Compound	Symmetry	Case	Method	Remark	Result
Hf5ReOs4	R-3m	-	r2SCAN	-	electrical resistivity due to phonon scattering at room temperature in the direction of highest conductivity, calculated with r²SCAN 3.33 uOhm cm; maximum-to-minimum directional resistivity ratio from the r²SCAN functional 1.17; phonon contribution to the resistivity at 77 K (Ziman formula, r2SCAN meta-GGA) 0.57 uOhm cm; r2SCAN phonon-limited TCR at room temperature 0.358 % per K; Drude relaxation time at room temperature (r2SCAN) 58.7 fs; r2SCAN plasma frequency 4.88 eV
RaSr2PbTe4	#65	-	r2SCAN+rVV10	-	formation enthalpy -1.61 eV/atom
molybdenum trioxide	#7	-	a switching path (energies and Berry phases in r2SCAN+U)	-	intrinsic coercive field 7.0 MV/cm
KRuO3	Pm-3m	temperature: 300	r2SCAN	-	r2SCAN BTE 4ph share of heat-carrying phonon scattering at room temperature 10.6 %; MFP below which phonons contribute 50% of κ_lat at room temperature (r²SCAN, BTE) 11.4 nm; lattice thermal conductivity enhancement on isotopic purification at room temperature (r2SCAN) 1.8 %
alpha-bismuth niobate(100) surface	-	-	r2SCAN	-	surface energy per unit area 0.80 J/m2
ZrO(SeO3)	P21/m	-	r2SCAN+D4	-	calculated electronic band gap 4.08 eV
murdochite-type Ni6MnO8	-	-	r2SCAN+U+rVV10	the magnetic order is undecided	total magnetic moment per atom 0.20 μB/atom
CoAl5(BO3)6	P321	-	HSE06	-	mean free path above which phonons carry half of the heat at room temperature (Boltzmann transport, HSE06) 47.7 nm; mean phonon thermal conductivity κph at room temperature for isotopically pure material (Boltzmann transport, HSE06) 32.41 W/m·K; 4ph share of the total scattering rate of heat-carrying phonons at room temperature (HSE06 phonon BTE) 2.1 %
Ga2Al3	R-3m	(10-11) surface	r2SCAN	-	work function Φ 4.09 eV
Ge2TeSe	#160	temperature: 900, bands: hse06, carriers: electrons, doping: 19	AMSET without the carriers' screening of phonons (r2SCAN's bands fitted to HSE06's, with spin-orbit coupling)	-	polar optical phonon (POP) fraction of intrinsic electron scattering at 900 K 71 %; polar optical phonon scattering rate of electrons in the pure crystal at 900 K 55.1 per ps; Seebeck coefficient calculated with AMSET at 900 K and an electron concentration of 10¹⁹ cm⁻³ -353 uV/K
LiLaMg2	#216	-	a learned potential, Reuss's bound at 300 K, on a structure that the potential relaxed and DFT didn't	-	MLIP-predicted bulk modulus (Reuss average) at room temperature 29.4 GPa
Mn6Ti5Ge7O30	P-1	-	r2SCAN+U, with HSE06's ε∞	-	εs 30.9
NaBa4Y2B8O18IBr2	P42nm	-	r2SCAN	-	average volume per atom 15.4 A^3/atom
NH4In4I5	#81	-	r2SCAN	-	average volume per atom 28.0 A^3/atom
HgGa2O4	#227	temperature: 300	Boltzmann equation in PET-MAD, on a structure that the potential relaxed and DFT didn't	-	directionally averaged lattice contribution to the thermal conductivity at room temperature (MLFF + BTE) 2.87 W/m·K; lattice contribution to the thermal conductivity at room temperature, maximum over all directions (Boltzmann transport, machine-learnt potential) 2.87 W/m·K; κL along the lowest-κ direction at room temperature (MLIP, BTE) 2.87 W/m·K; max/min LTC anisotropy at room temperature (MLIP-BTE) 1.00; isotopically pure mean κL at room temperature (MLIP, BTE) 2.88 W/m·K; average phonon linewidth-to-frequency ratio at room temperature from the Boltzmann transport equation with a machine-learned interatomic potential 3.50 %
BeSiS3	#21	-	r2SCAN+rVV10	-	total magnetic moment per atom 0.00 μB/atom
La3Bi	Pm-3m	-	r2SCAN	-	calculated electronic band gap 0.00 eV
Au6Sn7Si3P12	#146	-	the study of doping limits (r2SCAN+rVV10, against HSE06's band edges)	-	EF − EV at the p-type doping limit -0.25 eV; depth of the n-type pinning level below the bottom of the conduction band 0.19 eV
ScGaSi	#63	spin-orbit: if heavy	r2SCAN	-	ρph(300 K) along the best-conducting direction (r2SCAN, SOC-corrected where applicable) 14.19 uOhm cm; resistivity along the most resistive direction divided by that along the least resistive (r²SCAN, any spin-orbit correction included) 3.25; phonon-limited resistivity at 77 K from the Ziman formula (r2SCAN, including any spin-orbit correction) 4.18 uOhm cm; d ln ρe-ph/dT at room temperature (r2SCAN, SOC-corrected where applicable) 0.363 % per K; electron transport relaxation time τtr at room temperature (Drude model, r2SCAN, incl. any SOC correction) 6.4 fs; bare plasma frequency from the r2SCAN functional, after any correction for spin-orbit effects 5.52 eV
AgScSe2	#164	-	strained cells' levels (r2SCAN, without spin-orbit coupling)	-	hole deformation potential Ξh 2.2 eV
CuSi2P3	#144	carriers: electrons	HSE06	-	smallest HSE06 direct gap between the first and second conduction bands near the band edge (up to 5 eV) 0.01 eV; limited density-of-states mass md for electrons with the HSE06 hybrid functional 1.56 m₀
Ba2Ni2Cu	#164	-	r2SCAN	-	B0 29 GPa
Cu2AgSnP7	#11	temperature: 600, bands: hse06, carriers: electrons, doping: 19	phonons at Γ and the response to a field (r2SCAN)	-	DC dielectric constant specified in the AMSET settings 17.7; effective PO phonon energy ħω_PO 17 meV
YMoB4	Pbam	start: r²SCAN, carriers: electrons	G₀W₀@r2SCAN, with spin-orbit coupling where it matters, averaged at 300 K, over all directions	-	⟨me*⟩ (G₀W₀) 0.51 m₀